A neutral S-on-Se antisite in a sheet of Ga2SeS (48-atom cell, from the pure elements) was studied in AM05 (remark: doubtful: it includes the strain energy of another functional's geometry), where its defect formation energy equals -0.1 eV. Within r2SCAN+rVV10, a V(Se)⁰ center in Na2SeO4 (sodium selenate) in Fddd (28-atom host supercell, chemical potentials taken from the elemental phases) (remark: doubtful: it includes the strain energy of another functional's geometry) is found to have a defect formation energy of 10.7 eV. A neutral Ge-on-Sn antisite in SnGe in P63mc (36-atom cell, Ge-rich) was studied in PBEsol, where its defect formation energy equals 0.2 eV. A neutral As-on-In antisite (next to 4 P) in In3P2As in I-4m2 (30-atom cell, from the pure elements) was studied in PBE (remark: doubtful), where its defect formation energy equals 1.6 eV. A Ga(i)⁰ center in BiGa2Se4 in P4/nnc (28-atom host supercell, chemical potentials taken from the elemental phases) was studied in optB86b-vdW (remark: doubtful: it includes the strain energy of another functional's geometry), where its defect formation energy equals 0.7 eV. Within PET-OMat-S+D3(BJ) (machine-learned potential), a S(i)⁰ center in ordered SnPtS3.5Se0.5 in P3m1 (36-atom host supercell, chemical potentials taken from the elemental phases) is found to have a defect formation energy of 1.0 eV. Within PW91, a neutral S vacancy (site 2 of 5) in Zn6S5Se in P3m1 (36-atom cell, from the pure elements) (remark: doubtful: it includes the strain energy of another functional's geometry) is found to have a defect formation energy of 3.2 eV. A neutral Ga vacancy in TlGaGe2Te2 in R3m (24-atom cell, from the pure elements) was studied in LDA, where its defect formation energy equals 1.9 eV. A V(F)⁰ center in cubic barium fluoride in Fm-3m (24-atom cell, Ba-rich growth conditions) was studied in PBEsol (remark: doubtful: it includes the strain energy of another functional's geometry), where its defect formation energy equals 0.5 eV. A V(Ag)⁰ center in AuAgTi6 in Fm-3m (32-atom host supercell, chemical potentials taken from the elemental phases) was studied in PBE, where its defect formation energy equals 2.3 eV. A V(Pt)⁰ center in Pt (platinum) in R-3m ((111) biaxial strain ε = +2.4%, 27-atom cell, relative to the pure elements) was studied in LDA (remark: doubtful), where its defect formation energy equals 1.1 eV. In experiments on Pt (Fm-3m), the vacancy formation energy is 1.4 eV (quenched-in resistivity). A neutral S vacancy in RbLaS2 in R-3m (under -2% of biaxial strain in the (0001) plane, 28-atom cell, from the pure elements) was studied in SevenNet-0 (machine-learned potential), where its defect formation energy equals 3.4 eV. A Cu(i)⁰ center in ordered Ge2.5Si0.5N4 in I-4 (28-atom host supercell, chemical potentials taken from the elemental phases) was studied in PBE (remark: doubtful: it includes the strain energy of another functional's geometry), where its defect formation energy equals 6.5 eV. A neutral H interstitial in α-LiAlO2 in R-3m (28-atom cell, from the pure elements) was studied in PBE+D4 (remark: doubtful: it includes the strain energy of another functional's geometry), where its defect formation energy equals 3.7 eV. Within MS2, a C(i)⁰ center in R8 silicon (32-atom host supercell, chemical potentials taken from the elemental phases) (remark: doubtful: it includes the strain energy of another functional's geometry) is found to have a defect formation energy of 2.8 eV. Within SevenNet-0 (machine-learned potential), a V(Cu)⁰ center in CuW2Ti2 in Cm (25-atom host supercell, chemical potentials taken from the elemental phases) (remark: doubtful: it relaxed to a cell whose proportions differ from the given one's by over 8%) is found to have a defect formation energy of 1.6 eV.